{"compound": "Na3SbO3", "space_group": "I-43m", "system": "(310) slab, terminated by Na (out of NaO), with O (out of NaO), Sb, Na (out of NaSb), a half-occupied layer of Na2O2, O, Na (out of NaO), Na (out of NaO), O (out of NaO), O (out of NaO) and O beneath, from the bulk band edges", "method": "r2SCAN", "conduction band minimum below the vacuum level [eV]": 0.87}
{"compound": "V3S", "space_group": "P42/nbc", "system": "dilute Sb solute", "method": "r2SCAN", "remark": "it replaces S; with a chemical potential of -2.64 eV for the replaced atom", "enthalpy of dissolution of the solute from its elemental form [eV]": 0.71}
{"compound": "Cu3PSe4", "space_group": "I-42m", "system": "Zn substitutional on Cu (ZnCu), Wyck. 4d, x/a = 0, y/b = 0.5, z/c = 0.25", "method": "HSE06", "remark": "further charges may be stable", "transition level ε(+/0) measured from the VBM [eV]": 0.92, "transition level ε(+/0) measured down from the CBM [eV]": 0.03}
{"compound": "rock-salt SrS", "space_group": "Fm-3m", "system": "(110) slab, terminated by a half-occupied layer of SrS, with SrS beneath, from the bulk band edges", "method": "HSE06", "ionization potential [eV]": 5.23}
{"compound": "strontium arsenide (Sr3As4)", "space_group": "Fdd2", "system": "Sr vacancy migration, path: the easiest", "method": "HSE06 on a learned potential's paths", "migration barrier [eV]": 0.92}
{"compound": "Li6NBr3", "space_group": "Ibca", "system": "C on N's site, site 8a at 0 0 0", "method": "r2SCAN with HSE06 band edges", "number of singly occupied orbitals in the +1 charge state": 2, "number of singly occupied orbitals in the 0 charge state": 1, "number of singly occupied orbitals in the -1 charge state": 0.00}
{"compound": "calcium aluminum telluride (CaAl2Te4)", "space_group": "P4/nbm", "system": "H interstitial (H_{i}), in the growth limit that most favours this defect", "method": "r2SCAN+rVV10 with HSE06 band edges", "E_form (E_F at midgap) [eV]": 1.88}
{"compound": "olivine-type Ca2SiSe4", "system": "(100) slab, Ca-terminated, with 2 Se beneath, from the bulk band edges", "method": "HSE06", "ionization potential [eV]": 3.80}
{"compound": "GaGeAsS", "space_group": "P3m1", "system": "(0001) slab, S-terminated, with Ga beneath, from the bulk band edges", "method": "r2SCAN+rVV10", "ionization potential [eV]": 5.00}
{"compound": "AlxGa1−xP (x = 0.631)", "space_group": "F-43m", "system": "random substitutional alloy", "method": "r2SCAN", "ΔE_mix [meV per atom]": 2.6, "regular solution parameter Ω [eV per shared site]": 0.023, "crystallographic density D_x [g/cm3]": 2.99, "unit-cell volume increase over the Vegard value [%]": 0.0}
{"compound": "intermetallic Zr8Co2IrCu", "space_group": "C222", "system": "(010) slab, terminated by 2 Zr, with Co2IrCu beneath", "method": "r2SCAN", "work function Φ [eV]": 3.37}
{"compound": "rocksaline MgMoN2", "system": "N-on-Mo antisite (NMo), in the growth limit that most favours this defect", "method": "r2SCAN with HSE06 band edges", "formation energy at the VBM for charge state 0 [eV]": 8.80, "formation energy at the VBM for charge state -1 [eV]": 8.86, "formation energy at the VBM for charge state -2 [eV]": 9.81, "formation energy at the VBM for charge state -3 [eV]": 11.06}